DFT results

transition-state theory on RPBE//r2SCAN+rVV10 gives the etch step (*Si)3Si(CH3) + HCl(g) → (*Si)2SiCl(CH3) + *SiH (HCl breaking the Si-Si back bond) on CH3-Si(111) (every atop Si site bearing one CH3) (1.15 nm² cell) (remark: r2SCAN+rVV10 missed its lab check on barriers) a log₁₀ of the barrier-crossing rate (s⁻¹ per free site) from the gas phase at 25 °C and 1 Torr of -46.0, a log₁₀ of the barrier-crossing rate (s⁻¹ per free site) from the gas phase at 250 °C and 1 Torr of -25.2 and a log₁₀ of the barrier-crossing rate (s⁻¹ per free site) from the gas phase at 600 °C and 1 Torr of -14.0.
transition-state theory on HSE06-D3(BJ)//r2SCAN+rVV10 predicts that the etch step (*CH2)(*O)2SiF + H2O(g) → (*O)2SiF(OH) + *CH3 (H2O breaking the Si-C back bond; CH2 in place of one of the site's O neighbours) on α-cristobalite SiO2(101) with 4.9 ≡Si-OH per nm² (one OH per surface Si bearing it) (1.63 nm² cell) (remark: r2SCAN+rVV10 missed its lab check on barriers) has a log10 r (r in s⁻¹ per free site) from the gas phase at 1 Torr, 25 °C of -30.7, a log10 r (r in s⁻¹ per free site) from the gas phase at 1 Torr, 250 °C of -16.7, a log10 r (r in s⁻¹ per free site) from the gas phase at 1 Torr, 600 °C of -9.2, a log10 of the unimolecular rate constant in s⁻¹ at 25 °C, adsorbed state to transition state of -28.7, a log10 of the unimolecular rate constant in s⁻¹ at 250 °C, adsorbed state to transition state of -11.1 and a log10 of the unimolecular rate constant in s⁻¹ at 600 °C, adsorbed state to transition state of -1.8.